Calculated properties

| compound | system | functional | remark | Fermi-referenced Mo 3d5/2 XPS binding energy calibrated to a single measured peak [eV] | Mo 3d5/2 chemical shift referenced to the substrate's own Mo 3d5/2 line [eV] | initial-state component of the Mo 3d5/2 binding energy shift with respect to the substrate line [eV] | Mo 3d5/2 core-level shift from the substrate line (final-state part only) [eV] |
|---|---|---|---|---|---|---|---|
| Mo(110), with half a layer of O in threefold hollows (2×1) | surface Mo atom (bonded to H, O and 10 Mo; 1.1 Å below the adsorbate-free surface's top heavy atom) beside reacted acetylacetone (enol) (split into C5H7O2 (on Mo) and H (on Mo)), coverage 0.89 per nm² | r2SCAN ΔSCF on r2SCAN+rVV10 geometries | its lab check passed, but had no case like this; other products may be lower | 228.13 | 0.23 | 0.29 | -0.06 |